First-principles data

Crystal & Space group & System & Method & Remark & Result \\
\hline
Sr3Pd7In2 & R-3m, #166 & Na_Sr (20-fold site), 1 out of 12 & r2SCAN & - & density of states N(E) averaged over approximately EF ± 0.4 eV 0.404 states/eV per atom \\
Mg3Au2Ag2 & R-3m & - & HISS & - & density of states N(E) averaged over approximately EF ± 0.2 eV 0.244 states/eV per atom \\
HgZnC4N4Se4 & P1 & neutral N interstitial, 28-atom cell, from the pure elements & PBEsol & doubtful: it relaxed to a cell whose proportions differ from the given one's by over 8% & E_form 2.80 eV \\
Sr3Mg2Al4 & C2/m, #12 & - & HSE06 & - & density of states N(E) averaged over approximately EF ± 0.2 eV 0.446 states/eV per atom \\
Ta3SiGe4 & P-43m, #215 & - & LDA & doubtful: it includes the strain energy of another functional's geometry & formation energy per atom 0.93 eV/atom \\
TiNbAl6 & C2/m, #12 & neutral Va_Al (next to 8 Al, 2 Nb and 2 Ti), 24-atom supercell & PBEsol & - & density of states N(E) averaged over approximately EF ± 0.4 eV 0.491 states/eV per atom \\
RhCo & I41/amd, #141 & - & r²SCAN+rVV10 & - & density of states N(E) averaged over approximately EF ± 0.2 eV 0.789 states/eV per atom; average Fermi velocity 3.585 10⁵ m/s; spin polarisation near the Fermi level -52.40 %; maximum atom-resolved spin moment 2.184 μ_B \\
tetragonal CsAuBr3 perovskite (100) surface & - & 7.6-Å-thick slab & PBEsol & - & ionization energy 6.45 eV \\
orthorhombic GdVO3 & - & - & PBEsol & not the ground state & formation energy per atom -2.97 eV/atom \\
Pd8SbP2 & C2/m, #12 & - & optPBE-vdW & - & density of states N(E) averaged over approximately EF ± 0.4 eV 0.396 states/eV per atom \\
Ba2Si & Pnma & (001) surface, 19.9 Å film & PET-OMat-S (machine-learned potential) & - & surface formation energy 0.31 J m⁻² \\
Na3FeSiCO7 & P21/m & - & r2SCAN & not the ground state & volume per atom 11.5 Å3/atom \\
NiTaO4 (110) surface & I41md, #109 & 4.6-Å-thick slab & r2SCAN & - & net magnetic moment μ 0.17 μB/atom \\
Mg2Al3GaO8 & R-3m, #166 & - & LDA & doubtful & directional harmonic mean hole mass ⟨1/mh*⟩⁻¹ 2.148 mₑ \\
LaPtSi2 & Cmcm, #63 & - & PBEsol & - & density of states N(E) averaged over approximately EF ± 0.4 eV 0.369 states/eV per atom \\
IrRhCoAl3 (110) surface & P4mm, #99 & 4.2-Å-thick slab & PBEsol+SOC & - & net magnetic moment μ 0.14 μB/atom \\
Ta3InB2 & P63/mmc, #194 & neutral Va_Ta (6-fold site), 36-atom supercell & r²SCAN+rVV10 & - & density of states N(E) averaged over approximately EF ± 0.4 eV 0.352 states/eV per atom \\
PtNiCu2Al6 & Cm & - & HSE06 & - & calculated Eg 0.00 eV \\
Mg4GaSn (101) surface & P4/mmm, #123 & 11.4-Å-thick slab & SevenNet-l3i5 (machine-learned potential) & - & surface formation energy 0.42 J m⁻² \\
Au3Sb2 (010) surface & Pbam, #55 & 4.2-Å-thick slab & PBEsol & doubtful & density of states N(E) averaged over approximately EF ± 0.2 eV 0.318 states/eV per atom \\
Ti4CoAl3 & Cm, #8 & - & r²SCAN+rVV10 & doubtful: it includes the strain energy of another functional's geometry & formation energy per atom -0.24 eV/atom \\
Au3Bi3In2 & Pmmm, #47 & - & OFR2 & - & density of states N(E) averaged over approximately EF ± 0.4 eV 0.451 states/eV per atom \\
Co4Pd3 (100) surface & Immm, #71 & 3.9-Å-thick slab & PBEsol & - & net magnetic moment μ 1.24 μB/atom \\
CdCl2-type cadmium bromide & R-3m, #166 & free-standing 2D crystal, 5L & rev-vdW-DF2 & - & conduction band minimum below the vacuum level 4.63 eV \\